MoO((CH₃)₃CN)* → Mo((CH₃)₃CN)* + O* on Mo(110) by harmonic transition-state theory on optB88-vdW//rev-vdW-DF2 (remark: the same calculation in rev-vdW-DF2 missed its lab check on barriers; a bond is so stretched that an adsorbate may be little more than its pieces; a ligand is bound by another atom than usual; the saddle has no imaginary mode on a rigid slab; the barrier may be too low, as DFT didn't follow the whole path; an earlier saddle may be higher) => common logarithm of the rate constant of the back reaction in s⁻¹ per site, at 300 °C and unit coverages 7.7
dissociation step *Ru(PF₃)₅ → *Ru(PF₃)₄ + *PF₃ on N/Ru(0001) with 3.8 N atoms per nm² already on the surface, lateral cell area: 1.59 nm² by harmonic transition-state theory on optB88-vdW//rev-vdW-DF2 (remark: the same calculation in rev-vdW-DF2 missed its lab check on clean surfaces' barriers; an adsorbed state may be short-lived; the barrier may be too high, as the path starts above the reactants' lowest state; further bonds break past the saddle) => common logarithm of the rate constant of the back reaction in s⁻¹ per site, at 300 °C and unit coverages -12.1
*NH₃ + *F → *NH₂ + *HF over Mo/N-terminated β-phase Mo₂N(001) by harmonic transition-state theory on optB88-vdW//rev-vdW-DF2 (remark: the same calculation in rev-vdW-DF2 missed its lab check on barriers) => common logarithm of the rate constant of the back reaction in s⁻¹ per site, at 300 °C and unit coverages 11.6
loss of one F atom from adsorbed SiFN(CH₃)₂ to the surface, forming SiN(CH₃)₂* and F*, on Si-terminated MoSi₂(112) in the tetragonal phase by harmonic transition-state theory on optB88-vdW//rev-vdW-DF2 (remark: the same calculation in rev-vdW-DF2 missed its lab check on barriers) => common logarithm of the rate constant of the back reaction in s⁻¹ per site, at 300 °C and unit coverages 5.0